Simulation summary

YRhO$_3$ [Cmcm, orthorhombic]; r²SCAN; mean Bader charge (Y) 2.21 e; mean Bader charge (Rh) 1.29 e; mean Bader charge (O) -1.17 e
zinc-blende HgS; r2SCAN+rVV10; elastic constant (C11) 70.6 GPa; elastic constant (C12) 57.3 GPa; elastic constant (C44) 20.5 GPa [experiment: C11 = 81.3 GPa (cubic), C12 = 62.2 GPa (cubic), C44 = 26.4 GPa (cubic)]
NaGaOSe [Pmc2$_1$, orthorhombic]; r2SCAN shifted to the HSE06 gap; onset of direct absorption at 1 per μm 3.47 eV; calculated onset above band gap 0.15 eV; onset of direct absorption at 10 per μm 4.20 eV; direct absorption at 589 nm 0.00 per μm; efficiency of an ideal solar cell 0.5 μm thick by direct absorption 1.3 %
InGa$_2$As$_3$ [Cc, monoclinic]; r2SCAN+rVV10; gap slope with pressure 101 meV/GPa; calculated gap slope with log volume -7.03 eV; calculated least direct gap slope with log volume -7.03 eV; hydrostatic bulk modulus 69.3 GPa
FrCm$_2$Cl$_8$ [Cmmm, orthorhombic]; r2SCAN+rVV10; nearest neighbours (Cl–Cl) 2.63 Å; nearest neighbours (Cm–Cl) 2.72 Å; nearest neighbours (Fr–Cl) 3.63 Å
ZnCrN$_2$ [I-42d, tetragonal]; r²SCAN; calculated band gap 0.00 eV
KCeTeBr$_2$ [Cmcm, orthorhombic]; r2SCAN+rVV10; energy above hull 69 meV/atom; cohesive energy 4.06 eV/atom; density 4.18 g/cm³; formation energy with spin-orbit coupling -1.903 eV/atom
C15H8Br2N2 [P-1]; r2SCAN+rVV10; distance to the next valence band 0.30 eV
CoRhAl$_2$ [P4/mmm, tetragonal]; r²SCAN; mean Bader charge (Co) -1.93 e; mean Bader charge (Rh) -2.14 e; mean Bader charge (Al) 2.03 e
SrGa2As2 [R-3m]; r2SCAN+rVV10; band centre from the Fermi level (filled shells, As 4p) -3.55 eV
HfZr$_2$Ni$_2$Pd$_2$As$_4$ [Pm, monoclinic]; r²SCAN; electrons per atom (filled shells, Pd 4d) 9.2; band centre from the Fermi level (filled shells, Pd 4d) -3.71 eV; electrons per atom (filled shells, As 4s) 1.5; band centre from the Fermi level (filled shells, As 4s) -12.20 eV; electrons per atom (filled shells, As 4p) 3.8; band centre from the Fermi level (filled shells, As 4p) -4.32 eV
RbC$_2$O$_2$ [C2/m, monoclinic]; r²SCAN; elastic constant (C11) 28.9 GPa; elastic constant (C12) 10.4 GPa; elastic constant (C13) 19.1 GPa; elastic constant (C22) 61.3 GPa; elastic constant (C23) 26.3 GPa; elastic constant (C33) 31.8 GPa
Cs$_3$RbPo$_2$ [P-4m2, tetragonal]; r2SCAN shifted to the HSE06 gap + SOC; calculated onset above band gap 0.42 eV; onset of direct absorption at 10 per μm 2.74 eV; direct absorption at 589 nm 2.4 per μm; efficiency of an ideal solar cell 0.5 μm thick by direct absorption 17.2 %
Cu$_2$O(SO$_4$) [C2/m, monoclinic]; r2SCAN shifted to the HSE06 gap; onset of direct absorption at 1 per μm 3.50 eV; calculated onset above band gap 0.01 eV; onset of direct absorption at 10 per μm 3.53 eV; direct absorption at 589 nm 0.00 per μm; efficiency of an ideal solar cell 0.5 μm thick by direct absorption 1.3 %
CeNi$_5$In [P6$_3$/mmc, hexagonal]; r²SCAN; mean Bader charge (Ce) 1.42 e; mean Bader charge (Ni) -0.34 e; mean Bader charge (In) 0.26 e
Rb$_5$IO$_6$ [C2/m, monoclinic]; HSE06; calculated band gap 3.19 eV